First-principles data

With WC, we obtain for AsCdInS [R3m, rhombohedral] (remark: without LO-TO splitting) a top zone-centre optical mode of 272 cm-1.
With rVV10, we obtain for WTlOBr4 [C2/m] (+1.6% biaxial strain in the (100) plane, other dimensions held) (remark: without LO-TO splitting) a top zone-centre optical mode of 386 cm-1.
Calculations on HgSe₄SiTl₂ [I4̄2m, tetragonal] (+2.4% [110]/[001] shear strain) with DFT-PBEsol (remark: without LO-TO splitting) yield a top zone-centre optical mode of 385 cm-1.
Calculations on the cadmium mercury zinc sulfide Cd₃Hg₂Zn₃S₈ [P3m1, trigonal] with DFT-r2SCAN (remark: without LO-TO splitting) yield a top zone-centre optical mode of 335 cm-1.
Calculations on the lanthanum lutetium niobium oxide LaLuNb₂O₈ [Cm, monoclinic] (biaxially strained by +2% in the (001) plane, cell otherwise fixed) with DFT-r2SCAN (remark: without LO-TO splitting) yield a top zone-centre optical mode of 859 cm-1.
Calculations on BaMg3La2 [P4/mmm] (-3% uniaxial strain along [110]) with DFT-HSE06 (remark: without LO-TO splitting) yield a top zone-centre optical mode of 208 cm-1.
Calculations on V2Al [Cmcm] (at 9 GPa) with DFT-PBEsol (remark: without LO-TO splitting) yield a top zone-centre optical mode of 422 cm-1.
Calculations on the sodium lithium indium selenide NaLiIn₂Se₄ [I4̄, tetragonal] with DFT-PBEsol (remark: without LO-TO splitting) yield a top zone-centre optical mode of 291 cm-1.
With PET-OMAD-S (machine-learned potential), we obtain for Zr2AuB2 [Cmmm] (remark: without LO-TO splitting) a top zone-centre optical mode of 872 cm-1.
Calculations on intermetallic MgZr₂Sn [P4/mmm, tetragonal] with DFT (LDA) (remark: without LO-TO splitting) yield a top zone-centre optical mode of 274 cm-1.
With SevenNet-l3i5 (machine-learned potential), we obtain for the scandium indium gallium carbide Sc₄InGaC₂ [P6̄m2, hexagonal] (remark: without LO-TO splitting) a top zone-centre optical mode of 545 cm-1.
Calculations on NaB2NbO6 [R-3] with N12 (remark: without LO-TO splitting) yield a top zone-centre optical mode of 1245 cm-1.
Calculations on CuAu-type InMg with DFT-r2SCAN (remark: without LO-TO splitting) yield a top zone-centre optical mode of 203 cm-1.
With DFT-HSE06, we obtain for O₄SbTa [I4₁/a, tetragonal] (remark: without LO-TO splitting) a top zone-centre optical mode of 808 cm-1.
Calculations on Bi₂O₂Te [I4/mmm, tetragonal] (under biaxial strain of -0.8% in the (110) plane) with MACE-MPA-0 (machine-learned potential) (remark: without LO-TO splitting) yield a top zone-centre optical mode of 409 cm-1.
With DFT-r2SCAN, we obtain for CGeSi₈ [R3m, rhombohedral] (remark: without LO-TO splitting) a top zone-centre optical mode of 734 cm-1.
Calculations on CuAl2PSe2 [I-4m2] with PET-OMat-S (machine-learned potential) (remark: without LO-TO splitting) yield a top zone-centre optical mode of 423 cm-1.
Calculations on the zirconium copper arsenide Zr₂CuAs₄ [P4̄m2, tetragonal] (under biaxial strain of -0.75% in the (001) plane) with MACE-MPA-0 (machine-learned potential) (remark: without LO-TO splitting) yield a top zone-centre optical mode of 219 cm-1.
Calculations on intermetallic ReIr₅ [Cmmm, orthorhombic] (under biaxial strain of -1.5% in the (001) plane) with PET-OMAD-S (machine-learned potential) (remark: without LO-TO splitting) yield a top zone-centre optical mode of 221 cm-1.
Calculations on the iron gallium sulfide Fe₂Ga₂S₅ [P3̄m1, trigonal] (+2.4% strain along the [112̄0] axis, no transverse cell relaxation) with rVV10 (remark: not the ground state; without LO-TO splitting) yield a top zone-centre optical mode of 368 cm-1.
With DFT-PBEsol, we obtain for AgCu2Al [P-6m2] (remark: without LO-TO splitting) a top zone-centre optical mode of 325 cm-1.
With DFT-PBEsol, we obtain for the potassium thallium oxide KTlO₂ [P3̄m1, trigonal] (remark: without LO-TO splitting) a top zone-centre optical mode of 415 cm-1.
With PET-OMAD-S (machine-learned potential), we obtain for the titanium gallium nitride Ti₂GaN [R3̄m, rhombohedral] (under 5 GPa pressure) (remark: without LO-TO splitting) a top zone-centre optical mode of 634 cm-1.
With DFT-r2SCAN, we obtain for the hafnium copper sulfide HfCu₃S₄ [P4̄3m, cubic] (at the lattice parameters of HfAg₃S₄) (remark: without LO-TO splitting) a top zone-centre optical mode of 391 cm-1.
With DFT (LDA), we obtain for litharge (OPb) (uniaxial [100] strain of +0.8%) (remark: without LO-TO splitting) a top zone-centre optical mode of 444 cm-1.
Calculations on BeGaAlTe4 [I-4] (-0.8% biaxial strain in the (001) plane) with DFT-HSE06 (remark: without LO-TO splitting) yield a top zone-centre optical mode of 465 cm-1.
Calculations on intermetallic Zr₃FeRh₂ [P4/mmm, tetragonal] with PET-OMat-S (machine-learned potential) (remark: without LO-TO splitting) yield a top zone-centre optical mode of 203 cm-1.
Calculations on Cu3TaSSe3 [R3m] with DFT-PBEsol (remark: without LO-TO splitting) yield a top zone-centre optical mode of 402 cm-1.
With SevenNet-l3i5 (machine-learned potential), we obtain for intermetallic V₂In₃ [C2/m, monoclinic] (remark: doubtful: it relaxed to a cell whose proportions differ from the given one's by over 8%; without LO-TO splitting) a top zone-centre optical mode of 308 cm-1.
Calculations on AuLa₂LiO₂Te₂ [P4̄m2, tetragonal] with DFT-PBEsol (remark: without LO-TO splitting) yield a top zone-centre optical mode of 402 cm-1.
Calculations on HgGa2S2Se2 [C2] (at 2 GPa) with DFT-r2SCAN (remark: without LO-TO splitting) yield a top zone-centre optical mode of 359 cm-1.
Calculations on the zirconium cobalt phosphide ZrCo₂P₂ [P3̄m1, trigonal] (uniaxial [112̄0] strain of +3%) with DFT-r2SCAN (remark: without LO-TO splitting) yield a top zone-centre optical mode of 403 cm-1.